When ZnCo2Ga [Fm-3m] is calculated with HSE06, the formation energy per atom is 0.1 eV atom⁻¹.
When MgPtSn [F-43m] is calculated with PBEsol, the formation energy per atom is -0.7 eV atom⁻¹.
We ran SevenNet-l3i5 (machine-learned potential) on CdPb2S3 [Immm, No. 71] (+1.6% isotropic strain within the (001) plane) and found that its volume is 25 Å^3/atom.
We ran HISS+SOC on MgTe2 [Pnnm] and found that its calculated bandgap energy is 1.8 eV.
When BaMg2O3 [Immm] is calculated with GW (G0W0@PBEsol), the calculated bandgap energy is 5.0 eV.
We ran HSE06 on CSe [P2_13, No. 198] and found that its calculated minimum vertical band gap is 2.539 eV.
When Li2SnI6 [R-3, No. 148] is calculated with rev-vdW-DF2 (remark: doubtful: it includes the strain energy of another functional's geometry), the formation energy per atom is -1.0 eV atom⁻¹.
We ran PBEsol on Lu4SnC2As [P-6m2] and found that its density of states within about 0.2 eV of the Fermi energy is 0.234 states/eV per atom, its polycrystalline shear modulus in the Voigt-Reuss-Hill approximation is 64.87 GPa, its polycrystalline Young's modulus (Hill) is 159.1 GPa, its elastic tensor component C11 is 175.8 GPa, its elastic tensor component C12 is 57.77 GPa and its elastic tensor component C13 is 51.53 GPa.
When ordered In0.6Al0.4As0.2Sb0.8 [R3m, No. 160] (pressure: 1 GPa) is calculated with PBEsol, the minimum optical phonon frequency ω_min at the Γ point (imaginary modes negative) is 26.14 cm^-1.
When SnSeTe [P-3m1, No. 164] (-1.5% isotropic strain within the (0001) plane) is calculated with rVV10 (remark: without LO-TO splitting), the highest Γ-point phonon frequency is 162 cm^-1.
When RbYS2 [P6_3/mmc, No. 194] (+2.25% isotropic strain within the (10-10) plane) is calculated with PBEsol, the energy difference ΔE with respect to the unstrained lattice is 7.437 meV per atom and the mean biaxial stress (tension positive) is 1.944 GPa.
When MnSbO2I [P2_1/m, No. 11] is calculated with PBEsol (remark: not the ground state), the net magnetization is 1.0 Bohr magnetons per atom.
When MgAu2Al [P4/mmm, No. 123] is calculated with r2SCAN+SOC, the density of states within about 0.2 eV of the Fermi energy is 0.248 states/eV per atom and the mean magnitude of the group velocity on the Fermi surface is 12.21 10⁵ m/s.
When CdPbO3 [R-3, No. 148] (same cell size and shape as CdSnO3) is calculated with r2SCAN (remark: without LO-TO splitting), the highest Γ-point phonon frequency is 618 cm^-1.
When Co2Si [P-62m, No. 189] is calculated with r2SCAN (remark: without LO-TO splitting), the highest Γ-point phonon frequency is 525 cm^-1.
When Cd3S2Se [P6_3mc, No. 186] is calculated with PBEsol, the volume is 26 Å^3/atom.